First-principles data

polar orthorhombic HfO2 doped with 3.12% Sr (cation-site basis) with both compensating (1.56%) and uncompensated (3.12%) vacancies on the O sites, stress-free, one quasi-random Hf31SrO61 cell, single domain, axis 1 the long one and 3 along the polarization as counted from fluorite by r2SCAN+rVV10 -> clamped-ion piezoelectric constant e33 0.56 C/m², internal-strain part of the piezoelectric constant e33 -2.10 C/m², clamped-ion elastic constant C33 430 GPa
polar o-phase HfO2 (Pca21, No. 29) with Se at an anion-site fraction of 6.25%, stress-free, Hf32O60Se4 cell, single domain, axis 1 the long one and 3 along the polarization as counted from fluorite by r2SCAN+rVV10 -> clamped-ion piezoelectric constant e33 0.41 C/m², internal-strain part of the piezoelectric constant e33 -1.96 C/m², clamped-ion elastic constant C33 403 GPa